DFT results

Li2PbGeS3Se (Cc); HSE06; energy relative to the Cm order with 50% unlike pairs: 0.574 meV/atom
MgAg2SnTe3Se (Cm); PBEsol; energy relative to the Cm order with 50% unlike pairs: 0.021 meV/atom
Si2GeC3 (Cm); HSE06 (remark: doubtful: it includes the strain energy of another functional's geometry); energy relative to the Cm order with 50% unlike pairs: 13.21 meV/atom
Sn2SSe3 (C2/m), C2/m order with 39% unlike pairs; r2SCAN+D3(BJ)-ATM; energy relative to the Cm order with 50% unlike pairs: -1.000 meV/atom
BaMg2AsBi (P3m1); HSE06; energy relative to the Cm order with 50% unlike pairs: 0.016 meV/atom